Simulation summary

| crystal | symmetry | method | remark | top optical phonon [cm⁻¹] |
|---|---|---|---|---|
| MnInAl₂ | I4/mmm | MACE-MPA-0 (machine-learned potential) | without LO-TO splitting | 267 |
| MnAg₅ | Cmmm | MACE-MPA-0 (machine-learned potential) | without LO-TO splitting | 162 |